{"compound": "SrGeF", "space_group": "No. 12", "method": "HSE", "atomic volume [Å^3/atom]": 21.0}
{"compound": "SrCa3Zr4N8", "space_group": "No. 12", "method": "r²SCAN", "atomic volume [Å^3/atom]": 13.5}
{"compound": "Pd2Au5Ag2", "space_group": "No. 12", "method": "EAM (force field)", "atomic volume [Å^3/atom]": 16.3}
{"compound": "CsRbSr2Sb2", "space_group": "No. 99", "method": "HSE", "atomic volume [Å^3/atom]": 47.3}